DFT results

DFT-r2SCAN predicts that Cd2Hg3S2Te3 [R3m, no. 160] has a lattice constant a of 4.458 Å, a c of 54.56 Å, a density of 6.755 g/cm^3, an average nearest-neighbor distance ⟨d_NN⟩ of 2.683 Å and a minimum nearest-neighbour distance of 2.535 Å.
r²SCAN+SOC predicts that the (100) surface of Sr2AuCu [P21/m] (11.5 Å film) has an electron work function of 2.9 eV.
optB86b-vdW predicts that a (010) film of WPt3Ni (about 14 Å thick (on the ordered crystal's own axes)) has an electron work function of 5.5 eV.
DFT-HSE06 predicts that a neutral tellurium-on-lead antisite (TePb) (site 2 of 2) in Pb2TeO5 [P-1, no. 2] (cell size N_atoms = 32) has a calculated maximum bandgap in the neighbourhood of the Fermi energy of 2.876 eV and a calculated E_LUMO − E_HOMO of 2.876 eV.
DFT-r2SCAN gives cadmium on the copper site (CdCu) in Cu2ZnBr4 [P-42m, no. 111] (1 of 8 replaced) a net spin magnetization integrated over the cell of 0.932 μ_B and a maximum local spin moment of 0.282 μ_B.
PET-OMat-S (machine-learned potential) predicts that InGa3AlSb5 [Cm, no. 8] has a G_VRH of 24.84 GPa, a Hill Young's modulus E_H of 62.32 GPa, a Poisson's ratio (Voigt–Reuss–Hill average) of 0.254, an empirical Vickers hardness estimate of 3.751 GPa, a polycrystalline longitudinal sound velocity of 3.847 km s⁻¹ and a S-wave velocity of the polycrystalline material of 2.208 km s⁻¹.
PBE0 predicts that neutral xenon in an interstitial position (Xe_i) in BaMg2As2O8 [R-3, no. 148] (cell size N_atoms = 52) has a calculated maximum bandgap in the neighbourhood of the Fermi energy of 5.420 eV and a calculated E_LUMO − E_HOMO of 5.420 eV.
DFT-PBEsol predicts that the (110) surface of RuCo2Ni2Al5 [P4mm] (8.2 Å film) (remark: doubtful: the cells may be in different spin or electronic states, so their differences needn't come from the stated change) has a magnetic moment of 0.0 μ_B/atom.
DD-RSH-CAM predicts that Cs2ZrBr5I [I4mm, no. 107] has a calculated maximum bandgap in the neighbourhood of the Fermi energy of 4.696 eV and a calculated E_LUMO − E_HOMO of 4.696 eV.
DFT-HSE06 predicts that Al2CO [P-4m2, no. 115] has a calculated maximum bandgap in the neighbourhood of the Fermi energy of 1.942 eV and a calculated E_LUMO − E_HOMO of 1.942 eV.
DFT-HSE06 predicts that the (010) surface of MgZn6Ga2 [Immm] (14.9 Å film) has a calculated E_gap of 0.0 eV.
PET-OMat-S (machine-learned potential) predicts that a (110) slab of Mg2Sc2MnS6 [C2/m, no. 12] (5.2-Å-thick slab) has an E_surf of 0.7 J/m2.
optB88-vdW predicts that Nb2Pt3S8Se2 [P-3m1, no. 164] has a N(E) within ~0.4 eV of E_F of 0.358 states/eV per atom.
optB88-vdW gives a (010) slab of NbCuSn [Pnma, no. 62] (3.9-Å-thick slab) an electron work function of 4.2 eV.
HSE03 predicts that a (001) slab of YNiGe2 [Cmcm, no. 63] (4.1-Å-thick slab) (remark: doubtful: it includes the strain energy of another functional's geometry) has an E_surf of 1.2 J/m2.
DFT-PBEsol gives Ca substituting for Sr in Ba3Sr2Sb3 [P63/mcm] (1 in 12) a N(E) within ~0.4 eV of E_F of 0.481 states/eV per atom.
DFT-PBEsol gives antimony on the silicon site (SbSi) (site 5 of 6) in Sn2Ge2Si3 [P1, no. 1] (1 of 12 replaced) (remark: doubtful) a ΔE_sub of 0.6 eV.
DFT-PBEsol gives Hf3ZrO [Pm-3m] an E_f of -1.1 eV per atom.
PET-OMAD-S (machine-learned potential) gives Li3PSe4 [I-42m, no. 121] an E_f of -0.7 eV per atom.
MS-PBEl gives a (010) slab of Cd2HgTe3 [Imm2, no. 44] (13.8-Å-thick slab) an electron affinity (EA) of 4.1 eV.
DFT-HSE06 gives a (100) film of Ta3V2C5 (about 9 Å thick ({211} on the underlying cubic axes), with Hf for the outermost Ta) an electron work function of 3.6 eV.
DFT (LDA) predicts that the (110) surface of Mg5LaAg4 [P4/mmm] (9.3 Å film) has a N(E) within ~0.2 eV of E_F of 0.532 states/eV per atom.
DD-r²SCANH gives tellurium on the indium site (Te_In) in InVO4-V (1 of 4 replaced) (remark: doubtful) a calculated maximum bandgap in the neighbourhood of the Fermi energy of 2.253 eV.
DFT-HSE06 gives titanium on the manganese site (TiMn) in BaSrMn2O5 [P4/mmm, no. 123] (1 of 8 replaced) (remark: not the ground state; doubtful: it includes the strain energy of another functional's geometry) a ΔE_sub of -5.0 eV.
MACE-MPA-0 (machine-learned potential) gives La6IrRhO14 [C2/m] a B_0 of 109 GPa.
DFT-HSE06 gives a (110) slab of SrCaSi [F-43m, no. 216] (12.9-Å-thick slab) an electron affinity (EA) of 2.7 eV.
PBEsol+D3 predicts that Mg9Si5 [P63/m, no. 176] has a N(E) within ~0.4 eV of E_F of 0.128 states/eV per atom.
DFT-HSE06 gives chlorine on the iodine site (ClI) in Cs3Au2I [P4/mmm, no. 123] (1 of 4 replaced) a calculated maximum bandgap in the neighbourhood of the Fermi energy of 1.982 eV and a calculated E_LUMO − E_HOMO of 1.982 eV.
DFT (LDA) predicts that Cl substituting for Se (site 5 of 6) in Ga7AlTe2Se6 [P3m1] (1 in 18) (remark: doubtful) has a net spin magnetization integrated over the cell of 0.001 μ_B and a maximum local spin moment of 0.000 μ_B.
DFT-HSE06 predicts that Cu substituting for Mg in MgZrN2 [Pnma] (1 in 8) has a calculated E_LUMO − E_HOMO of 1.873 eV, a net spin magnetization integrated over the cell of 1 μ_B and a maximum local spin moment of 0.586 μ_B.
mBEEF gives a neutral iridium monovacancy (VIr) in Ti3Ir [Fm-3m, no. 225] (cell size N_atoms = 32) a N(E) within ~0.4 eV of E_F of 1.272 states/eV per atom.
DFT-PBEsol gives ScPd2Ga [P63/mmc, no. 194] an E_f of -0.9 eV per atom.